Calculated properties

compound	case	theory	remark	result
extra O atom at an interstitial site near the amorphous ZrO2/amorphous SiO2 interface	distance to interface 1 = 0.8 Å, in a-ZrO2, CN(O) = 2 at q = +2, CN(Zr) = 3 at q = -2, EF - E_VBM(a-ZrO2) = 0, μ referenced to O2 molecules	DFT-HSE06	one site in one model; the defect moves or rebonds away from this site; not converged with the cell's size; its depth differs with its charge; not checked against measurements	defect formation energy E_f for q = -2 4.46 eV
N on O's site near the interface of amorphous Al2O3 on amorphous InGaZnO4	6.6 Å into the amorphous InGaZnO4 from interface 2, at a site bonded to 2 Ga + 1 In + 1 Zn, Fermi level at the VBM of amorphous InGaZnO4, against N2 molecules and O2 molecules	DFT-r2SCAN	one site in one model; includes a wider rearrangement of the stack; not converged with the cell's size; its depth differs with its charge; not checked against measurements	defect formation energy E_f for q = +1 4.01 eV